Calculated properties

| Formula | Case | Method | Remark | Result |
|---|---|---|---|---|
| bare Mo(110) | surface Mo atom (bonded to 10 Mo, and to F of the adsorbate; 0.1 Å above the adsorbate-free surface's top heavy atom; one of 5 alike) beside intact adsorbed WF6, coverage 0.89 per nm² | RPBE ΔSCF on r2SCAN+rVV10 geometries | its lab check passed, but had no case like this; partly dissociated, with a bond stretched by over 18%; at best metastable, as a reacted form is lower | EB(Mo 3d5/2) (EF = 0, calibrated to one experimental line) 227.89 eV; ΔEB(Mo 3d5/2) relative to the substrate line -0.01 eV |
| cluster of 2 Ru atoms on freestanding single-layer MoS2 with one S vacancy per 16 top-layer S sites | lowest heaped or upright form | r2SCAN+rVV10 | the heaped form may be barely stable, or a saddle | r_min(Ru-Ru) within the cluster 2.25 Å; shortest bond length to surface S 2.21 Å; Σq_Bader over the cluster atoms 0.47 e; cluster-projected net spin moment, Hirshfeld scheme 3.3 μB; binding energy of the cluster to the surface, relative to the free cluster in the same frozen geometry (positive if bound) 2.66 eV |
| Co occupying an interfacial Si site in the coincidence-matched Si-terminated CoSi2(111)/β-Si3N4(0001) heterostructure | one antisite atom per 0.49 nm², matched at 4:1 surface cells, rotated by 0°, Si3N4 strained by -1.2% and -1.2% | DFT-r2SCAN | not checked against measurements; an idealized interface, with no sites tried inside the Si3N4; the antisite atom relaxes over 1 Å off that site | segregation energy at the most stable site, relative to a substitutional site in bulk CoSi2 (negative = favorable segregation) -0.03 eV |
| amorphous InGaZnO4 (cooled at 3 K/ps) | O atom (bonded to 1 In and 2 Ga at 1.86 to 2.10 Å), defect-free, quenched sample 7 | HSE06 on r2SCAN geometries | such values missed their lab check; a learned potential made the glass | C_Q (e²qQ/h) of ¹⁷O 4.98 MHz |
| Sc/Nb co-substituted HfO2 (monoclinic, P21/c) with cation fractions of 12.5% and 12.5%, respectively | stress-free, one quasi-random Hf24Sc4Nb4O64 cell | DFT-HSE06 | not checked against measurements | calculated energy band gap (counting any defect levels) 4.41 eV |
| bare (111)-oriented copper surface | reacted SbCl3 (split into Sb (on Cu) and 3 × Cl (on Cu)), coverage 1.14 per nm² | r2SCAN on r2SCAN+rVV10 geometries | other products may be lower | work function with the adsorbate present 5.11 eV |
| amorphous 10:1:1 indium-gallium-zinc oxide | O atom (neighbours In at 2.10 Å (which has 6 O), Ga at 2.11 Å (5 O), In at 2.16 Å (6 O), In at 2.17 Å (6 O)), defect-free, quenched sample 2, 1 eV broadening, energy scale calibrated to ZnO's measured peak | LAK with a full core hole on r2SCAN geometries | not checked against measurements; a learned potential made the glass | O K-edge absorption intensity at the top of peak 1 of 3 (as a cross section) 0.86 Mb; σ_peak (O K-edge, 2nd of 3 peaks) 0.89 Mb; O K-edge NEXAFS cross section at the 3rd of 3 maxima 0.35 Mb |
| O3 on OH-terminated 4H-SiC(0001), all top-layer Si dangling bonds capped by OH | coverage 1.02 per nm², intact | r2SCAN+rVV10 | not checked against measurements; the gap nearly closes, so it's sensitive to the cell and method; an idealized termination | adsorption energy, negative when adsorption is favourable -0.27 eV |
| gas-phase elimination of atomic oxygen from IrO4⁺ yielding IrO3⁺ | - | ωB97M-V//ωB97X-D3(BJ) | not checked against measurements; unsure, as CCSD(T) disagrees | D(0 K) 2.29 eV |
| gaseous ZnEt(OiPr) | name: ethyl(isopropoxo)zinc | ωB97M-V without VV10//ωB97X-D3(BJ) | not checked against measurements | mean static electronic polarizability volume α′ 13.8 Å^3 |
| vapor-phase conversion of SiF4 and AlH(CH3)2 into SiHF3 and Al(CH3)2F by exchange of ligands | - | ωB97X-D3(BJ) | - | TS entropy at 298 K and 1 bar relative to separated reactants (singlet pathway, step 1 of 2) -155.1 J/(mol K); ΔZPE‡ relative to separated reactants (singlet path, step 1 of 2) 5.2 kJ/mol |
| clean (100)-oriented tungsten surface | one impact of a neutral 15 eV He atom, incident along the normal, on a line that passes 1.87 Å from W at the top and 0.60 Å from W 1.5 Å below the top, slab at 0 K, depths below the host's highest atom, negative above it | r2SCAN molecular dynamics | one trajectory, not a mean | projectile KE after 0.5 fs 14.85 eV; projectile KE after 2.9 fs 14.67 eV; projectile KE after 5.4 fs 14.24 eV; projectile KE after 7.9 fs 13.34 eV; projectile KE after 10.5 fs 11.71 eV; projectile KE after 13.4 fs 8.23 eV |
| gas-phase fragmentation of Si(NiPr2) into atomic silicon and NiPr2 | - | ωB97M-V//ωB97X-D3(BJ) | not checked against measurements | bond dissociation energy at 0 K 3.88 eV |
| O-vacancy complex with 2 N in place of 2 neighboring O, near the interface between amorphous HfO2 and the amorphous In2O3 beneath it | 0.0 Å into the amorphous HfO2 from interface 1 | DFT-HSE06 | one site in one model; the defect moves or rebonds away from this site | total spin moment in charge state +1 1 μB; largest atomic Hirshfeld spin population, on N, charge state +1 0.71 μB |
| the aqueous cleavage of the Ge-O bond of GeF3-OGe(OH)3 (a cluster model of GeO2) by H2O2 (keeping its O-O bond) | 3 further explicit waters, etchant at 1 mol/L, associative path | PBE0-D3(BJ)/SMD//B3LYP-D4 | this method missed its lab check; the change with temperature is unreliable | log10 of the Eyring rate constant per bond (s⁻¹) at 80 °C and 1 M etchant 7.2 |
| t-KNbO3, 180° domain wall, (110) wall plane | at -3% biaxial strain across the polar axis | DFT-r2SCAN | not checked against measurements | γDW 63.1 mJ/m²; polarization difference across the domain wall 139.9 μC/cm2 |
| the gas-phase dissociative electron attachment e⁻ + RhF(CO)3 → Rh(CO)3 + F⁻ | - | PBE0-D3(BJ)//ωB97X-D3(BJ) | not checked against measurements | thermodynamic threshold energy at 0 K 0.92 eV |
| gas-phase dissociation ZnCl(OPh) → Zn(OPh) + Cl | - | r2SCAN-D4//ωB97X-D3(BJ) | not checked against measurements | bond dissociation energy at 0 K 4.40 eV |
| F-Si(100) surface (2×1, 1 F on each dimer atom) | etch step (*Si)2(*SiF)Si• + HCl(g) → (*Si)2(*SiF)SiCl + H(g) (the dangling bond taking Cl from HCl), 1.18 nm² cell | r2SCAN+rVV10 | - | μ⊥(TS) − μ⊥(initial surface) per cell, positive toward the vacuum 0.00 e Å; Hirshfeld (stockholder) charge of the reacting silicon atom in the activated complex 0.08 e; Hirshfeld (stockholder) charge of the reacting chlorine atom in the activated complex -0.06 e; Hirshfeld (stockholder) charge of the reacting hydrogen atom in the activated complex 0.03 e; outward surface dipole change per cell from before to after the step, with any gas-phase product removed -0.06 e Å |
| Ge-alloyed polar Pca2₁ Hf0.5Zr0.5O2 with Ge on 6.25% of cation sites | (111) film at +1% biaxial strain, one quasi-random Hf15Zr15Ge2O64 cell, single domain, axis 1 the long one and 3 along the polarization as counted from fluorite | DFT-r2SCAN | not checked against measurements | stiffness tensor element c11 228 GPa; stiffness tensor element c22 371 GPa; stiffness tensor element c33 370 GPa; stiffness tensor element c23 124 GPa; stiffness tensor element c13 55 GPa; stiffness tensor element c12 90 GPa |
| amorphous 1:2:1 indium-gallium-zinc oxide | H atom (neighbours Zn at 1.78 Å (which has 4 O); nearest O at 2.42 and 2.43 Å) with the most spin in its sphere at interstitial H (charge 0; as H on metal; nearest metals Zn at 1.8 Å, Ga at 2.5 Å, Ga at 2.9 Å, Ga at 3.0 Å and Ga at 3.1 Å) | DFT-r2SCAN | a learned potential made the glass; this form is never the stable one in HSE06 | ¹H isotropic hyperfine coupling constant 1121 MHz; ¹H hyperfine interaction along the principal axis of weakest coupling 1119 MHz; second-strongest principal hyperfine coupling to the hydrogen-1 nucleus 1120 MHz; principal ¹H hyperfine coupling constant of greatest magnitude 1126 MHz |
| AlN (wurtzite), Mg content 8.33% and Zr content 8.33% of cation sites | (0001) film at +3% biaxial strain, one quasi-random Al40Mg4Zr4N48 cell | r2SCAN+rVV10 | this method missed its lab check | square of the thickness-mode electromechanical coupling factor kt 24.5 % |
| reactant complex of the gas-phase reaction HfCpCl3 + Si(OCH3)(OSiH3)3 → Hf(OSi(OSiH3)3)CpCl2 + CH3Cl | singlet; second reactant: a molecular model of a methoxy group; surface modeled: silica | PBE0-D3(BJ)//ωB97X-D3(BJ) | not checked against measurements | relative enthalpy at 298 K (vs. separated reactants) -58.0 kJ/mol |
| monolayer of In2Se3 based on the α-In2Se3 structure | at +2% biaxial strain, in a form with sixfold metals and the middle anion centred (AbCaB), on the polar form's lattice | DFT-PBEsol | not checked against measurements | relative energy with respect to the polar structure 150.19 meV per 5-atom cell |